Compound & Space group & Case & Theory & Remark & Result \\
\hline
beta-Ga2O3 & C2/m & Be on Ga's site next to a vacancy of O, charge 0, spin 1/2, on the Ga site with 4 O at a mean 1.84 Å and the O site with 3 Ga at a mean 1.91 Å, about Cs symmetry, nucleus: Ga with 4 O at 1.83 to 1.88 Å, 3.42 Å from the atom with the most spin & HSE & this charge is never the stable one; the isotropic part lacks core polarization & ⁶⁹Ga isotropic hyperfine coupling 146 MHz; Ga-69 dipolar hyperfine constant A$_{dip}$ (A∥ = A$_{iso}$ + 2A_dip) 4.35 MHz \\
layered hexagonal (held flat) AlN with Li on 8.33% of the cation sites and Ti on 16.7% of the cation sites & - & stress-free, one quasi-random Al36Ti8Li4N48 cell & HSE06 on r2SCAN+rVV10 geometries & not checked against measurements & VBM position with the wurtzite VBM as zero, anion-aligned -0.01 eV; ΔE$_{c}$ relative to wurtzite (anion-aligned) -0.11 eV \\
α-cristobalite SiO$_{2}$ cut along the (101) plane and hydroxylated to 4.9 Q³ Si–OH groups per nm² & - & etch step (*O)3Si(CH3) + OH(g) → (*O)3Si(CH2•) + H2O(g) (OH• taking H), cell area 1.63 nm² & HSE06-D3(BJ)//r2SCAN+rVV10 with a CCSD(T) cluster correction & not checked against measurements & energy change on adsorption of the intact reactant (negative if bound) -0.42 eV; energy of reaction for infinitely separated reactants and products -0.68 eV; reaction energy from separated reactants to adsorbed products -1.29 eV; desorption energy E$_{des}$ of the volatile product 0.62 eV \\
cation-codoped polar orthorhombic ZrO$_{2}$ containing Ca (6.25% of cation sites) and Mo (6.25% of cation sites) & - & σ = 0, Zr$_{28}$Ca$_{2}$Mo$_{2}$O$_{64}$ SQS (one configuration), homogeneous P reversal through P4_2/nmc & GGA-PBEsol & not checked against measurements & total energy change on polarization reversal with the dopant configuration frozen -7.5 meV per formula unit; half the switched polarization along c 52.9 μC cm⁻² \\
NbN & P-6m2 & Re migration by the vacancy mechanism, on Nb's site, paired with a vacancy of Nb & PBEsol on r2SCAN geometries & not checked against measurements & solute–vacancy binding energy (positive = attractive) 0.14 eV \\
H transfer to the surface (SiH$_{2}$Cl$_{2}$* → SiHCl$_{2}$* + H*) on the Si-terminated (112) slab of tetragonal WSi$_{2}$ with a preadsorbed F layer of 14.5 atoms nm⁻² & - & supercell area of 1.24 nm² & rev-vdW-DF2 & this method missed its lab check on clean surfaces' barriers; the layer has a lower arrangement that the search missed; the surface itself rearranges; counts from the reactant's rearranged layer; may include a further rebuilding of the surface & energy of the activated complex relative to the reactant in the gas phase 1.02 eV; ΔE$_{TS}$ relative to the clean surface (gas-phase reference for both) 1.15 eV \\
amorphous ternary oxide containing gallium and zinc in a mole ratio of 1 to 2 & - & O atom (bonded to 1 Ga and 2 Zn; 3.11 Å from the defect) at an O vacancy (charge 0; the missing O was bonded to 1 Ga and 2 Zn; nearest metals Zn at 1.6 Å, Zn at 1.6 Å, Ga at 1.6 Å, Zn at 3.3 Å and Zn at 3.4 Å) & HSE06 on r2SCAN geometries & such values missed their lab check; a learned potential made the glass; the sign means little, as η is near 1 & oxygen-17 quadrupolar coupling C_Q -3.95 MHz \\
fluorinated wurtzite ZnO (10$\bar{1}$0) surface with an F coverage of 11.9 nm⁻² & - & ligand transfer F* + PCl3 → Cl* + PFCl2, which hands Cl to a top Zn atom (originally bonded to 4 F and 1 O), 1.34 nm² supercell & r2SCAN+rVV10 & the product has a lower form; the surface is metastable, as it has a lower form & d(Cl–Zn) of the new bond in the product 2.34 Å \\
gas–solid reaction 1 MoI$_{4}$(g) + 10/3 SiH$_{3}$N(CH$_{3}$)$_{2}$(g) → 1 MoSi$_{2}$(s) + 4/3 SiI$_{3}$N(CH$_{3}$)$_{2}$(g) + 2 CH$_{3}$NCH$_{2}$(g) + 6 H$_{2}$(g) & - & - & ωB97M-V with measured sublimation enthalpies and rev-vdW-DF2's formation energy of the solid & this method missed its lab check & ΔH(298 K) of reaction -2.14 eV \\
amorphous ternary oxide containing gallium and zinc in a mole ratio of 5 to 1 & - & O atom (bonded to 3 Ga at 1.85 to 2.06 Å), defect-free quenched configuration #4 & HSE06 on r2SCAN geometries & such values missed their lab check; a learned potential made the glass & oxygen-17 quadrupolar coupling C_Q 5.45 MHz \\
hydroxylated α-Al$_{2}$O$_{3}$(0001) (15.3 bridging OH nm⁻²) & - & reaction O-Ti(OiPr)3* + H2O → O-Ti(OH)(OiPr)2* + iPrOH (co-reactant's ligand exchange; following O-H* + Ti(OiPr)4 → O-Ti(OiPr)3* + iPrOH; the grafted Ti is bonded to one O and two OH of the surface), cell area 1.37 nm² & transition-state theory on HSE06-D3(BJ)//r2SCAN+rVV10 & r2SCAN+rVV10 missed its lab check on barriers & log_10 r for barrier crossing from the gas phase (r in s⁻¹ per unoccupied site, p = 1 Torr, T = 100 °C) -5.0; log_10 r for barrier crossing from the gas phase (r in s⁻¹ per unoccupied site, p = 1 Torr, T = 200 °C) -3.6; log_10 r for barrier crossing from the gas phase (r in s⁻¹ per unoccupied site, p = 1 Torr, T = 300 °C) -2.7; log_10 r for barrier crossing from the gas phase (r in s⁻¹ per unoccupied site, p = 1 Torr, T = 400 °C) -2.0; log10 of the rate constant (s⁻¹) for reaction from the adsorbed state at 100 °C -2.9; log10 of the rate constant (s⁻¹) for reaction from the adsorbed state at 200 °C 0.3 \\
N vacancy near the interface of SiO2 on Si3N4 (model 2) & - & at a depth of 2.2 Å in amorphous Si$_{3}$N$_{4}$ from interface 2, 3-fold coordinated by Si & HSE & one site in one model & total spin magnetization in charge state +1 0.00 μ_B; smallest Si-Si interatomic distance across the vacant site (charge state +1) 3.39 Å \\